DFT results

B2H6/NiAl(110), clean surface, coverage 1.08 per nm², intact by RPBE (remark: partly dissociated, with a bond stretched by over 18%; at best metastable, as a reacted form is lower in r2SCAN+rVV10) -> shortest bond from adsorbate H to surface Ni 1.56 Å